| Compound | Space group | Case | Method | Calculated band gap [eV] |
|---|---|---|---|---|
| BaGaAl | P-6m2 | (11-20) surface, 17.7 Å film | SCAN+rVV10 | 0.00 |
| InAuMgCa | - | (110) slab, roughly 12 angstroms thick, using the ordered phase's crystallographic axes | optB88-vdW | 0.00 |
| (11-20) CuNiMo surface | P-6m2, no. 187 | 8.2 Å thick film | hybrid DFT (HSE06) | 0.00 |
| Mg2SbAsTe4Br2 | Cm, no. 8 | - | evGW0@r2SCAN | 1.93 |
| Zn12CoMg | C2/m, no. 12 | - | HISS | 0.00 |
| Zr4N3O | Cmmm | - | DFT (r2SCAN) | 0.00 |
| ordered In0.5Ga0.5BAs2 | P1, no. 1 | - | BEEF-vdW | 0.19 |
| (100) ordered Hg0.2Zn0.8S0.8Se0.2 surface | Imm2, no. 44 | 7.8 Å thick film | HSEsol | 2.41 |